First-principles data

compound, space group, experimental value, method, result
Li2Mn3O6, C2/m, -, r2SCAN+U, volumetric mass density 4.41 g/cm³; decomposition energy (negative if stable) 50 meV per atom; total DOS at the Fermi energy 0.17 per eV per atom
BaV(BO3)2, R-3, -, r2SCAN+U, volumetric mass density 4.30 g/cm³; decomposition energy (negative if stable) 41 meV per atom
Li4RhF7, F-43m, -, r2SCAN, volumetric mass density 3.04 g/cm³; energy of cohesion 4.19 eV atom⁻¹
lead sulphite, P2_1/m, "density = 6.4 g/cm³ (scotlandite, monoclinic, calculated from X-ray cell)", r2SCAN, volumetric mass density 6.47 g/cm³; decomposition energy (negative if stable) 100 meV per atom; energy of cohesion 4.25 eV atom⁻¹